Relaxed structures from a DFT study of interstitial Ga near the interface of amorphous HfO2 on amorphous In3GaZn2O8

They can include metastable forms and reference structures, such as a clean host or a free molecule. Learned potentials proposed many of the starting structures, and made any amorphous part.

A periodic cell (Ga11Hf40In30O160Zn20, charge +2, net moment 1 μB), relaxed in r2SCAN:
261
Lattice="11 0 0 0 11 0 0 0 26.6804" pbc="T T T"
In 1.646 9.332 0.214
O 4.321 5.673 0.272
Zn 7.098 6.76 0.281
O 5.019 10.995 0.474
O 3.372 8.25 0.641
Ga 0.726 4.105 0.735
In 9.54 1.847 0.915
O 10.427 5.484 0.894
Zn 4.91 1.83 1.125
O 0.222 7.884 1.158
O 7.021 5.064 1.256
O 7.449 9.71 1.538
In 9.72 9.496 1.699
O 8.498 7.342 1.811
O 0.443 2.692 1.946
O 1.875 5.09 1.92
In 4.574 9.567 1.902
O 0.728 10.277 1.881
In 3.611 6.499 2.001
Zn 7.183 0.489 2.318
In 1.698 1.059 2.326
Zn 5.843 4.099 2.395
In 8.793 5.248 2.378
Ga 0.677 6.487 2.372
O 9.211 0.439 2.473
O 3.467 2.192 2.456
O 6.27 2.244 2.572
Ga 7.098 8.254 2.625
O 9.013 3.204 2.79
O 5.323 7.699 2.81
O 3.044 10.473 3.042
O 2.097 7.382 3.179
Zn 2.939 3.866 3.295
O 4.546 5.062 3.385
O 5.732 10.639 3.48
O 10.486 5.892 3.642
O 10.266 9.097 3.847
In 1.493 9.235 3.767
Zn 4.281 0.912 3.855
Zn 7.643 2.497 4.031
In 10.89 3.453 4.02
O 0.619 1.305 4.27
O 7.823 5.711 4.279
In 9.862 0.118 4.547
O 7.4 8.328 4.456
In 5.58 6.483 4.708
In 9.329 7.354 4.716
O 1.79 3.958 4.796
O 7.921 0.735 4.95
In 6.566 10.005 5.355
O 3.461 1.342 5.491
O 6.973 3.156 5.746
O 9.71 3.726 5.67
O 3.716 6.891 5.667
O 1.789 9.236 5.809
Ga 8.017 4.711 5.914
In 1.5 1.198 6.255
In 2.523 5.23 6.282
O 4.696 9.684 6.331
O 6.297 5.636 6.414
O 10.628 0.065 6.521
O 9.792 7.999 6.596
Ga 3.304 8.444 6.576
Ga 4.2 0.395 6.916
Zn 5.438 3.561 6.949
In 7.586 1.439 7.019
Zn 0.269 9.191 7.025
O 7.437 10.335 7.203
O 5.519 1.544 7.424
O 3.792 4.263 7.548
O 8.765 5.339 7.508
O 0.93 5.575 7.494
In 10.525 4 7.706
O 2.675 0.293 7.899
O 0.83 2.293 7.937
Ga 9.099 7.073 8
O 9.058 2.345 8.1
Zn 6.314 6.081 8.254
O 2.842 8.082 8.318
In 10.291 0.593 8.583
O 6.297 4.087 8.813
O 7.494 7.578 8.793
O 0.47 9.776 8.884
Zn 1.44 6.739 9.012
In 6.992 9.682 9.118
O 10.39 7.045 9.314
Zn 5.378 1.298 9.449
Zn 2.098 1.959 9.384
In 2.61 9.803 9.549
In 4.284 4.467 9.623
O 4.93 10.37 9.609
O 7.258 1.204 9.673
O 9.028 10.04 9.738
In 7.988 3.384 9.774
O 10.024 4.258 9.826
O 3.961 2.442 9.898
O 5.254 6.424 9.893
O 2.619 5.667 10.26
Ga 10.488 8.816 10.289
O 10.412 1.213 10.535
O 1.321 8.044 10.731
O 2.297 0.468 10.756
Ga 9.786 5.926 10.81
In 6.996 7.087 11.065
In 3.736 7.219 11.135
In 8.494 0.575 11.243
O 1.643 2.972 11.213
O 7.989 5.274 11.184
O 6.625 9.113 11.19
O 9.153 7.678 11.366
In 10.59 3.044 11.599
Ga 5.126 10.132 11.593
O 3.514 9.174 11.652
O 8.472 2.694 11.774
Zn 0.745 0.399 11.854
In 3.557 1.921 11.949
O 4.059 4.091 12.084
In 2.023 4.803 12.127
O 10.795 9.713 12.105
O 5.435 0.894 12.238
O 10.862 5.254 12.201
O 5.38 6.796 12.584
In 1.351 8.383 12.813
Zn 8.066 4.224 12.911
O 8.056 10.71 13.037
In 9.13 8.818 13.134
O 10.834 1.534 13.169
O 2.587 6.613 13.214
Ga 4.995 5.114 13.257
O 2.637 1.007 13.609
O 5.214 9.861 13.702
O 6.409 4.11 13.795
O 10.719 7.531 13.903
O 1.247 3.957 13.981
Zn 5.87 8.057 14.048
O 7.723 7.703 14.083
Hf 6.386 0.41 14.218
O 9.207 4.616 14.421
Hf 10.985 5.614 14.384
Zn 3.4 10.375 14.375
Zn 9.806 0.744 14.677
Hf 1.205 2.058 14.694
O 2.244 8.788 14.722
O 4.341 5.297 15.007
O 5.227 1.937 15.088
Hf 3.174 6.985 15.335
O 8.123 0.387 15.396
O 0.531 10.99 15.395
Zn 8.296 6.715 15.569
O 10.446 2.44 15.68
O 4.904 8 15.736
Hf 5.848 3.897 15.756
O 1.51 5.938 15.838
O 2.502 2.376 16.236
O 5.883 10.757 16.199
O 10.01 5.956 16.277
O 7.514 2.786 16.352
Hf 9.261 3.872 16.428
O 6.999 5.425 16.399
O 3.177 10.687 16.362
Hf 1.369 9.745 16.649
Hf 4.377 1.217 16.822
O 7.663 7.937 17.068
Hf 7.856 0.905 17.3
O 2.545 7.811 17.314
O 10.85 8.275 17.332
Hf 5.869 8.959 17.278
O 4.696 3.442 17.368
O 0.172 4.119 17.597
Hf 0.64 6.39 17.641
O 9.583 10.669 17.643
Hf 2.043 3.293 17.92
O 8.655 4.618 18.243
O 5.986 1.293 18.28
O 9.261 2.047 18.279
Hf 9.104 8.802 18.311
Hf 7.097 5.999 18.365
O 5.326 7.313 18.411
O 7.31 10.065 18.512
O 1.405 10.603 18.506
O 3.406 1.86 18.678
O 2.232 5.185 18.714
O 4.643 9.805 18.763
O 0.908 2.091 19.07
Hf 3.528 8.072 19.177
Hf 10.539 0.514 19.256
Hf 5.238 2.979 19.399
Hf 10.096 3.645 19.425
O 6.109 4.749 19.467
O 10.701 5.853 19.517
O 8.379 7.169 19.474
O 1.481 7.701 19.751
O 10.151 9.396 19.935
Hf 2.64 0.552 20.066
Hf 6.247 10.981 20.137
O 6.83 2.235 20.467
Hf 1.554 5.748 20.607
O 3.709 6.663 20.624
O 9.921 1.92 20.707
O 4.587 1.055 20.751
O 8.786 4.464 20.79
O 2.979 9.582 20.76
O 0.767 0.106 21.003
O 0.563 3.968 21.01
O 4.304 3.695 21.103
Hf 9.324 6.347 21.129
O 7.984 10.876 21.067
Hf 0.748 9.031 21.21
O 2.35 1.911 21.625
O 5.847 9.572 21.651
Hf 7.466 3.417 21.898
O 0.139 6.946 21.899
Hf 0.404 2.1 22.038
O 8.006 7.614 22.034
Hf 4.451 5.503 22.124
O 6.454 5.155 22.392
O 2.331 5.62 22.487
Hf 7.98 9.566 22.508
Hf 4.12 2.194 22.625
Hf 4.061 9.186 22.609
O 10.106 9.348 22.734
O 2.022 8.555 22.845
O 4.007 0.114 23.13
O 8.913 5.454 23.133
O 6.18 2.304 23.191
O 8.858 2.622 23.2
O 4.864 7.298 23.27
O 4.113 4.109 23.606
O 0.57 0.634 23.695
Hf 7.274 6.607 23.728
Hf 1.382 6.854 23.73
O 0.431 3.2 23.784
O 8.534 10.893 24.157
O 7.201 8.634 24.286
Hf 9.746 4.138 24.454
Hf 7.516 1.656 24.6
O 3.172 1.972 24.558
Hf 10.42 10.21 24.562
O 3.886 9.204 24.79
O 6.096 0.173 24.866
O 10.968 5.868 24.859
O 2.814 6.275 25.017
O 5.911 5.856 25.108
Hf 4.074 0.184 25.203
O 0.55 8.471 25.201
Hf 1.119 1.824 25.288
O 8.055 3.459 25.42
Hf 3.697 4.251 25.541
O 8.416 6.427 25.533
Hf 4.481 7.351 25.509
Hf 7.214 9.879 26.026
O 10.737 0.524 26.154
O 10.539 3.124 26.184
Zn 6.569 4.299 26.193
Hf 10.152 7.12 26.216
O 9.232 9.13 26.21
O 2.321 0.265 26.324
O 5.114 3.026 26.316
O 2.047 3.487 26.292
O 7.864 0.925 26.599
O 5.99 8.297 26.654

A periodic cell (Ga11Hf40In30O160Zn20, charge +1), relaxed in r2SCAN:
261
Lattice="11 0 0 0 11 0 0 0 26.6804" pbc="T T T"
In 1.909 9.228 0.155
O 4.436 5.66 0.252
Zn 7.174 6.735 0.265
O 4.27 0.168 0.524
O 3.622 8.242 0.655
Ga 0.826 4.091 0.773
In 9.585 1.851 0.912
O 10.555 5.516 0.952
Zn 4.942 1.868 1.181
O 0.474 7.868 1.165
O 7.111 5.097 1.333
O 7.011 9.904 1.439
O 1.008 10.406 1.616
O 8.673 7.469 1.671
In 10.119 9.495 1.732
O 2.03 5.082 1.916
In 4.773 9.68 1.921
O 0.548 2.682 1.995
In 3.861 6.521 2.001
O 9.326 0.301 2.414
In 8.914 5.361 2.403
Ga 0.89 6.493 2.398
In 1.813 1.056 2.505
Zn 5.96 4.105 2.54
Ga 7.292 8.394 2.529
O 3.555 2.224 2.631
O 6.356 2.223 2.567
O 9.117 3.279 2.717
O 5.555 7.768 2.665
Zn 7.324 0.37 2.784
O 2.35 7.329 3.219
O 3.167 10.449 3.179
Zn 3.032 3.954 3.353
O 4.665 5.139 3.477
O 10.641 5.966 3.64
O 5.77 10.6 3.765
O 10.77 9.098 3.85
Zn 4.401 0.935 3.987
Zn 7.798 2.614 3.968
In 10.932 3.408 4.02
In 1.876 9.12 4.032
O 8.139 8.964 4.058
O 0.606 1.27 4.322
O 7.983 5.916 4.318
In 9.908 10.94 4.559
In 9.517 7.453 4.66
O 8.118 0.869 4.783
O 1.808 3.92 4.819
In 5.49 6.708 4.916
In 6.418 9.327 5.472
O 3.418 1.294 5.554
O 6.977 3.157 5.63
O 9.707 3.787 5.624
Ga 7.98 4.754 5.846
O 3.576 6.806 5.923
O 1.844 9.128 6.072
In 1.465 1.234 6.309
In 2.447 5.112 6.4
O 6.202 5.446 6.399
O 10.636 0.02 6.557
O 9.79 8.023 6.592
O 4.606 9.647 6.646
In 7.547 1.359 6.774
Zn 5.437 3.55 6.925
Ga 3.322 8.342 6.885
Ga 4.178 0.404 6.998
Zn 0.24 9.179 7.126
O 7.384 10.281 7.078
O 5.54 1.548 7.417
O 8.673 5.361 7.481
O 3.73 4.099 7.598
O 0.834 5.544 7.552
In 10.396 3.982 7.706
O 2.624 0.411 7.972
O 0.734 2.323 7.951
O 8.932 2.271 8.023
Ga 9.033 7.099 7.963
Zn 6.401 5.982 8.22
In 10.203 0.581 8.592
O 7.428 7.611 8.726
O 2.884 8.04 8.653
O 6.277 4.007 8.833
O 0.466 9.771 8.968
Zn 1.287 6.656 9.105
In 6.952 9.743 9.071
O 10.28 7.029 9.304
Zn 2.022 2.044 9.415
Zn 5.376 1.338 9.453
In 4.286 4.42 9.64
In 2.572 9.957 9.569
O 4.851 10.417 9.607
O 7.227 1.082 9.733
O 9.001 10.011 9.715
In 7.943 3.27 9.777
O 9.918 4.222 9.816
O 5.272 6.36 9.797
O 3.926 2.416 9.936
O 2.608 5.631 10.233
Ga 10.432 8.781 10.329
O 10.351 1.226 10.534
In 3.694 7.341 10.726
O 2.214 0.538 10.816
Ga 9.69 5.908 10.813
O 1.15 7.869 10.818
In 6.922 7.085 11.063
O 6.522 9.102 11.116
O 1.571 3.025 11.186
O 7.906 5.268 11.185
In 8.489 0.527 11.294
O 9.069 7.672 11.369
In 10.534 3.054 11.642
O 3.409 9.166 11.593
Ga 5.051 10.138 11.587
O 8.41 2.67 11.797
Zn 0.669 0.387 11.89
In 3.501 1.945 11.98
O 3.994 4.087 12.092
In 1.975 4.845 12.108
O 10.727 9.701 12.112
O 5.373 0.9 12.243
O 10.787 5.245 12.184
O 5.181 6.828 12.478
In 1.292 8.347 12.835
Zn 8.041 4.242 12.921
O 7.977 10.64 13.049
O 10.746 1.517 13.18
Ga 4.93 5.155 13.224
In 9.063 8.775 13.16
O 2.231 6.494 13.436
O 2.568 0.999 13.603
O 5.133 9.848 13.645
O 6.361 4.173 13.764
O 1.174 3.907 13.948
O 7.609 7.621 14.013
O 10.625 7.558 13.96
Zn 5.762 8.029 13.964
Hf 6.316 0.407 14.201
O 9.213 4.626 14.413
Hf 0.021 5.639 14.397
Zn 3.338 10.366 14.354
Zn 9.752 0.724 14.721
Hf 1.149 2.045 14.7
O 2.205 8.777 14.72
O 4.294 5.313 14.983
O 5.194 1.952 15.067
O 8.044 0.43 15.394
Hf 3.09 6.96 15.377
O 0.452 10.947 15.382
Zn 8.272 6.708 15.532
O 10.405 2.422 15.698
Hf 5.811 3.918 15.73
O 4.852 7.981 15.681
O 1.494 5.84 15.938
O 5.798 10.746 16.133
O 2.458 2.407 16.212
O 7.48 2.822 16.349
O 9.998 5.978 16.271
O 3.083 10.743 16.303
Hf 9.246 3.891 16.415
O 6.944 5.457 16.381
Hf 1.338 9.74 16.648
Hf 4.322 1.226 16.807
O 7.645 7.968 17.02
Hf 5.81 8.944 17.177
Hf 7.796 0.944 17.308
O 4.667 3.442 17.329
O 2.5 7.832 17.317
O 10.797 8.307 17.381
O 0.123 4.12 17.608
Hf 0.626 6.44 17.684
O 9.494 10.684 17.652
Hf 2.007 3.337 17.896
O 9.239 2.078 18.238
O 8.606 4.638 18.226
O 5.933 1.282 18.252
Hf 7.057 6.021 18.341
Hf 9.032 8.811 18.328
O 5.305 7.38 18.403
O 4.509 9.901 18.53
O 7.239 10.052 18.511
O 1.299 10.661 18.472
O 3.361 1.903 18.651
O 2.208 5.182 18.734
O 0.892 2.137 19.111
Hf 10.497 0.558 19.207
Hf 3.586 8.155 19.289
Hf 5.24 2.986 19.375
Hf 10.042 3.672 19.409
O 5.992 4.817 19.398
O 10.683 5.877 19.503
O 8.357 7.17 19.452
O 1.479 7.708 19.727
O 10 9.46 20.037
Hf 5.971 10.733 20.046
Hf 2.527 0.658 20.052
O 6.846 2.357 20.414
Hf 1.558 5.769 20.622
O 4.539 1.052 20.686
O 9.812 1.928 20.675
O 3.659 6.643 20.656
O 2.769 9.688 20.709
O 8.746 4.494 20.769
O 5.196 9.073 20.915
O 0.667 0.175 20.973
O 0.492 4.01 21.009
O 4.314 3.662 21.102
Hf 9.343 6.346 21.101
Hf 0.757 9.073 21.177
O 7.407 10.704 21.413
O 2.317 1.923 21.68
Hf 7.495 3.387 21.908
O 0.158 6.95 21.892
Hf 0.314 2.153 22.013
O 8.083 7.647 22.005
Hf 4.483 5.462 22.11
O 6.493 5.146 22.357
O 2.346 5.572 22.495
Hf 4.007 9.081 22.539
Hf 4.16 2.151 22.595
Hf 8.378 9.542 22.603
O 2.061 8.502 22.793
O 10.384 9.386 22.836
O 4.183 0.026 23.04
O 8.951 5.469 23.117
O 6.221 2.259 23.199
O 8.947 2.61 23.193
O 4.978 7.269 23.241
O 0.441 0.799 23.599
O 4.161 4.068 23.597
Hf 7.324 6.607 23.697
Hf 1.411 6.809 23.749
O 0.477 3.301 23.771
O 7.438 8.662 24.195
O 8.721 10.873 24.265
O 3.221 1.916 24.54
Hf 9.764 4.177 24.476
Hf 7.593 1.62 24.602
O 3.964 9.107 24.737
Hf 10.76 10.265 24.707
O 0.018 5.845 24.892
O 6.121 0.131 25.047
O 2.887 6.245 25.005
Hf 4.037 0.096 25.124
O 6.005 5.788 25.073
Hf 1.132 1.927 25.186
O 0.641 8.35 25.213
O 8.066 3.457 25.377
Hf 3.781 4.237 25.54
O 8.511 6.431 25.521
Hf 4.596 7.314 25.482
O 1.956 10.807 25.454
Hf 7.436 9.886 25.981
O 10.752 0.731 26.15
O 10.591 3.245 26.215
O 2.145 3.436 26.318
Zn 6.64 4.279 26.274
Hf 10.24 7.111 26.271
O 9.447 9.195 26.323
O 5.171 3.04 26.362
O 6.188 8.263 26.41
O 7.952 0.976 26.56

A periodic cell (Ga11Hf40In30O160Zn20, charge +3), relaxed in r2SCAN:
261
Lattice="11 0 0 0 11 0 0 0 26.6804" pbc="T T T"
O 5.989 8.3 0.009
In 1.655 9.334 0.207
O 4.338 5.678 0.286
Zn 7.103 6.759 0.277
O 5.064 10.989 0.486
Ga 0.738 4.107 0.735
O 3.374 8.25 0.658
In 9.555 1.842 0.909
O 10.441 5.484 0.906
Zn 4.934 1.824 1.125
O 0.231 7.883 1.165
O 7.038 5.065 1.258
O 7.465 9.702 1.554
In 9.724 9.492 1.693
O 8.511 7.339 1.835
O 0.472 2.687 1.949
O 1.884 5.086 1.93
In 4.596 9.553 1.892
O 0.731 10.266 1.887
In 3.61 6.498 2.005
In 1.737 1.044 2.239
Zn 7.19 0.494 2.293
Zn 5.845 4.097 2.37
In 8.809 5.241 2.378
Ga 0.682 6.484 2.375
O 9.224 0.439 2.472
O 3.49 2.183 2.456
O 6.296 2.251 2.571
Ga 7.105 8.246 2.629
O 9.037 3.197 2.787
O 5.332 7.688 2.829
O 3.059 10.463 3.014
O 2.101 7.38 3.186
Zn 2.951 3.855 3.285
O 4.56 5.055 3.381
O 5.743 10.637 3.474
O 10.489 5.904 3.647
In 1.495 9.242 3.741
O 10.264 9.098 3.843
Zn 4.273 0.886 3.857
Zn 7.663 2.491 4.03
In 10.917 3.416 4.011
O 0.653 1.272 4.247
O 7.831 5.705 4.272
In 9.878 0.123 4.534
O 7.399 8.321 4.461
In 5.59 6.471 4.705
In 9.328 7.352 4.705
O 1.804 3.958 4.784
O 7.937 0.73 4.947
In 6.577 10.012 5.344
O 3.476 1.328 5.495
O 9.723 3.697 5.645
O 3.724 6.886 5.646
O 6.987 3.148 5.741
O 1.792 9.249 5.778
Ga 8.03 4.699 5.903
In 1.516 1.157 6.244
In 2.537 5.224 6.278
O 4.704 9.675 6.301
O 6.318 5.643 6.404
O 10.632 0.051 6.504
Ga 3.304 8.445 6.548
O 9.806 7.985 6.577
Ga 4.215 0.378 6.926
In 7.599 1.427 7.029
Zn 5.452 3.542 6.952
Zn 0.281 9.178 7.015
O 7.443 10.323 7.189
O 5.533 1.53 7.413
O 3.817 4.271 7.537
O 8.797 5.329 7.476
O 0.942 5.563 7.481
In 10.543 3.983 7.694
O 2.682 0.26 7.886
O 0.851 2.276 7.914
Ga 9.115 7.06 7.987
O 9.082 2.336 8.082
Zn 6.317 6.073 8.25
O 2.828 8.077 8.278
In 10.308 0.584 8.577
O 6.315 4.081 8.797
O 7.509 7.564 8.772
O 0.474 9.767 8.866
Zn 1.451 6.728 9.008
In 7.004 9.661 9.107
O 10.404 7.036 9.3
Zn 2.103 1.948 9.379
Zn 5.396 1.288 9.456
In 2.616 9.779 9.549
O 7.28 1.21 9.649
In 4.298 4.46 9.624
O 4.953 10.36 9.582
O 9.035 10.035 9.721
In 8.004 3.381 9.769
O 10.037 4.249 9.809
O 3.972 2.433 9.878
O 5.267 6.414 9.89
O 2.631 5.663 10.25
Ga 10.496 8.809 10.28
O 10.425 1.205 10.525
O 2.305 0.456 10.741
O 1.33 8.047 10.715
Ga 9.8 5.917 10.8
In 7.01 7.074 11.067
In 8.504 0.569 11.232
O 1.656 2.964 11.197
O 8.004 5.262 11.172
In 3.755 7.197 11.155
O 6.637 9.1 11.175
O 9.165 7.67 11.353
In 10.603 3.035 11.596
O 3.532 9.164 11.622
Ga 5.142 10.121 11.584
O 8.486 2.686 11.762
Zn 0.759 0.391 11.851
In 3.568 1.911 11.937
O 4.075 4.087 12.066
In 2.034 4.792 12.119
O 10.803 9.705 12.092
O 5.447 0.886 12.212
O 10.874 5.242 12.188
O 5.402 6.784 12.584
In 1.358 8.374 12.805
Zn 8.078 4.212 12.907
O 8.062 10.701 13.022
In 9.141 8.811 13.126
O 10.847 1.527 13.163
O 2.61 6.61 13.19
Ga 5.008 5.1 13.254
O 2.648 0.999 13.597
O 5.223 9.855 13.688
O 6.42 4.095 13.788
O 10.729 7.518 13.888
O 1.26 3.95 13.97
Zn 5.885 8.053 14.048
O 7.736 7.695 14.074
Hf 6.399 0.403 14.214
O 9.217 4.605 14.416
Hf 10.992 5.602 14.378
Zn 3.411 10.369 14.373
Zn 9.821 0.741 14.679
Hf 1.22 2.051 14.691
O 2.256 8.779 14.711
O 4.353 5.291 14.999
O 5.238 1.928 15.082
Hf 3.188 6.982 15.333
O 8.137 0.377 15.388
O 0.547 10.986 15.393
Zn 8.305 6.711 15.567
O 10.462 2.438 15.676
O 4.916 7.996 15.733
Hf 5.862 3.89 15.752
O 1.52 5.934 15.828
O 2.516 2.37 16.234
O 5.897 10.75 16.195
O 7.527 2.775 16.349
O 10.02 5.947 16.271
Hf 9.271 3.865 16.428
O 7.014 5.415 16.398
O 3.19 10.678 16.36
Hf 1.38 9.74 16.65
Hf 4.389 1.211 16.818
O 7.675 7.928 17.068
Hf 7.868 0.895 17.295
O 2.558 7.803 17.311
O 10.862 8.266 17.332
Hf 5.882 8.952 17.277
O 4.715 3.434 17.367
O 0.181 4.114 17.599
Hf 0.65 6.381 17.632
O 9.596 10.661 17.642
Hf 2.051 3.285 17.919
O 8.665 4.612 18.246
O 5.997 1.284 18.281
O 9.272 2.04 18.279
Hf 9.116 8.795 18.31
Hf 7.106 5.99 18.365
O 5.336 7.303 18.408
O 7.322 10.059 18.51
O 1.416 10.596 18.509
O 3.418 1.857 18.679
O 2.242 5.177 18.715
O 4.658 9.795 18.77
O 0.918 2.085 19.076
Hf 3.542 8.063 19.176
Hf 10.548 0.509 19.257
Hf 5.25 2.971 19.396
Hf 10.104 3.64 19.425
O 6.127 4.739 19.478
O 10.713 5.851 19.52
O 8.385 7.164 19.477
O 1.497 7.698 19.757
O 10.164 9.389 19.937
Hf 2.649 0.548 20.065
Hf 6.256 10.974 20.133
O 6.84 2.221 20.469
Hf 1.565 5.744 20.605
O 3.723 6.655 20.626
O 9.929 1.916 20.711
O 4.595 1.047 20.756
O 8.8 4.463 20.8
O 2.991 9.579 20.768
O 0.777 0.104 21.007
O 0.574 3.962 21.015
O 4.325 3.688 21.112
Hf 9.334 6.349 21.126
O 7.994 10.864 21.066
Hf 0.76 9.027 21.209
O 2.363 1.908 21.63
O 5.856 9.571 21.666
Hf 7.469 3.414 21.89
O 0.15 6.945 21.904
Hf 0.415 2.099 22.034
O 8.015 7.615 22.044
Hf 4.461 5.498 22.125
O 6.464 5.157 22.404
O 2.342 5.615 22.491
Hf 7.976 9.567 22.515
Hf 4.129 2.189 22.627
Hf 4.066 9.189 22.612
O 10.108 9.347 22.745
O 2.029 8.555 22.854
O 4.016 0.113 23.148
O 8.928 5.46 23.144
O 6.19 2.304 23.199
O 8.86 2.627 23.205
O 4.86 7.3 23.285
O 4.122 4.104 23.615
O 0.588 0.628 23.707
Hf 7.288 6.605 23.729
Hf 1.395 6.849 23.725
O 0.438 3.193 23.791
O 8.536 10.892 24.171
O 7.194 8.632 24.306
Hf 9.754 4.137 24.453
Hf 7.524 1.661 24.601
O 3.177 1.963 24.572
Hf 10.427 10.209 24.558
O 3.877 9.21 24.816
O 6.099 0.181 24.878
O 10.983 5.866 24.868
O 2.825 6.274 25.032
O 5.925 5.861 25.12
Hf 4.087 0.186 25.218
O 0.562 8.479 25.211
Hf 1.13 1.831 25.289
O 8.076 3.45 25.441
Hf 3.708 4.257 25.547
O 8.43 6.426 25.546
Hf 4.489 7.353 25.508
Hf 7.217 9.88 26.033
O 10.763 0.52 26.169
O 10.553 3.124 26.194
Zn 6.586 4.301 26.188
Hf 10.167 7.118 26.219
O 9.239 9.129 26.223
O 5.126 3.036 26.335
O 2.061 3.49 26.3
O 2.356 0.299 26.415
O 7.873 0.921 26.619
